{"formula": "Mg2Ni3Al", "sg": "#166", "xc": "r2SCAN", "reflectance (λ = 450 nm) [%]": 50, "reflectance (λ = 550 nm) [%]": 57, "reflectance (λ = 633 nm) [%]": 65, "reflectance (λ = 650 nm) [%]": 66}
{"formula": "BaAgZn2", "sg": "#63", "xc": "r2SCAN", "reflectance (λ = 450 nm) [%]": 54, "reflectance (λ = 550 nm) [%]": 57, "reflectance (λ = 633 nm) [%]": 59, "reflectance (λ = 650 nm) [%]": 60}
{"formula": "PtCuZn3Sn2", "sg": "#194", "xc": "r2SCAN", "reflectance (λ = 450 nm) [%]": 66, "reflectance (λ = 550 nm) [%]": 68, "reflectance (λ = 633 nm) [%]": 69, "reflectance (λ = 650 nm) [%]": 68}
{"formula": "ZrCoP", "sg": "P63/mmc", "xc": "r2SCAN", "reflectance (λ = 450 nm) [%]": 39, "reflectance (λ = 550 nm) [%]": 43, "reflectance (λ = 633 nm) [%]": 45, "reflectance (λ = 650 nm) [%]": 46}
{"formula": "Sc4MgIr2Zn", "sg": "#166", "xc": "r2SCAN", "reflectance (λ = 450 nm) [%]": 38, "reflectance (λ = 550 nm) [%]": 37, "reflectance (λ = 633 nm) [%]": 41, "reflectance (λ = 650 nm) [%]": 41}
{"formula": "Ca4Pd", "sg": "#72", "xc": "r2SCAN", "reflectance (λ = 450 nm) [%]": 55, "reflectance (λ = 550 nm) [%]": 73, "reflectance (λ = 633 nm) [%]": 79, "reflectance (λ = 650 nm) [%]": 80}
{"formula": "TaNb3C2As2", "sg": "#156", "xc": "r2SCAN", "reflectance (λ = 450 nm) [%]": 45, "reflectance (λ = 550 nm) [%]": 52, "reflectance (λ = 633 nm) [%]": 56, "reflectance (λ = 650 nm) [%]": 56}
{"formula": "BaCuBiSb", "sg": "#129", "xc": "r2SCAN+rVV10", "reflectance (λ = 450 nm) [%]": 36, "reflectance (λ = 550 nm) [%]": 30, "reflectance (λ = 633 nm) [%]": 46, "reflectance (λ = 650 nm) [%]": 50}
{"formula": "Hf3Cu4Ga2", "sg": "#12", "xc": "r2SCAN", "reflectance (λ = 450 nm) [%]": 41, "reflectance (λ = 550 nm) [%]": 48, "reflectance (λ = 633 nm) [%]": 52, "reflectance (λ = 650 nm) [%]": 53}
{"formula": "Pd6AuZn", "sg": "#123", "xc": "r2SCAN", "reflectance (λ = 450 nm) [%]": 61, "reflectance (λ = 550 nm) [%]": 63, "reflectance (λ = 633 nm) [%]": 65, "reflectance (λ = 650 nm) [%]": 66}
{"formula": "Ta5W4Mn", "sg": "P4/mmm", "xc": "r2SCAN", "reflectance (λ = 450 nm) [%]": 50, "reflectance (λ = 550 nm) [%]": 51, "reflectance (λ = 633 nm) [%]": 53, "reflectance (λ = 650 nm) [%]": 54}
{"formula": "FePtP", "sg": "P4/nmm", "xc": "r2SCAN", "reflectance (λ = 450 nm) [%]": 46, "reflectance (λ = 550 nm) [%]": 45, "reflectance (λ = 633 nm) [%]": 46, "reflectance (λ = 650 nm) [%]": 47}